First-principles data

Task: estimate the DFT-r2SCAN result for tetragonal ordered Hf2.5Ti0.5Fe2 (P4/mmm).
Answer: average QTAIM atomic volume of Hf 15.4 Å³, average QTAIM atomic volume of Ti 16.4 Å³ and average QTAIM atomic volume of Fe 17.4 Å³

Q: What does DFT-HSE06 give for Tl4ScPu3S8 (R-3m)?
A: The theoretical band-gap energy is 2.19 eV.

Task: estimate the DFT-r2SCAN result for hexagonal CGaMnMo (P-6m2).
Answer: optical dielectric constant (real part, 633 nm) 2.0 and imaginary permittivity ε″ at 633 nm 19

Q: What does DFT-r2SCAN give for tetragonal PdY5Zn4 (P4/mmm)?
A: The reflectance at 450 nm is 45 %, the reflectance at 550 nm is 46 %, the reflectance at 633 nm is 49 % and the reflectance at 650 nm is 50 %.